First-principles data

PBEsol gives the (001) face of HfZnGa<sub>2</sub> intermetallic [I4/mmm] a surface energy of 1.50 J/m^2.
r2SCAN predicts that the (11-20) face of Hg6 O24 Pb1 Sr1 Ti8 [R-3] has a surface energy of 1.03 J/m^2.
r2SCAN gives the (100) surface of SrAl5Si [P4/mmm] a surface energy of 0.24 J/m^2.
r2SCAN gives the (10-12) face of zirconium beryllium silicide (ZrBeSi) [P6<sub>3</sub>/mmc] a surface energy of 2.07 J/m^2.
r2SCAN predicts that the (10-17) surface of In3GaO6 [R3] (remark: may be polar) has a surface energy of 1.42 J/m^2.
r²SCAN+D4 gives the (001) face of O2 Te1 [P2<sub>1</sub>2<sub>1</sub>2<sub>1</sub>] a surface energy of 0.55 J/m^2.
r2SCAN gives the (0001) surface of Ta2VMn3 [P-3m1] (no spin) a surface energy of 3.48 J/m^2.
r2SCAN gives the (100) face of As1 Ge3 P3 [Pnma] (remark: may be polar) a surface energy of 0.34 J/m^2.
r²SCAN+rVV10 predicts that the (310) face of gallium selenide (Ga<sub>2</sub>Se<sub>5</sub>) [I4/m] has a surface energy of 0.42 J/m^2.
r2SCAN gives the (110) face of As4 Ga2 Mg1 Si1 [I-42m] a surface energy of 0.72 J/m^2.
r2SCAN predicts that the (010) face of Be2 Ge3 O8 [Pmn2<sub>1</sub>] has a surface energy of 0.19 J/m^2.
r2SCAN predicts that the (212) face of copper mercury titanium sulfide (Cu<sub>2</sub>HgTiS<sub>4</sub>) [P-42m] (remark: may be polar) has a surface energy of 0.51 J/m^2.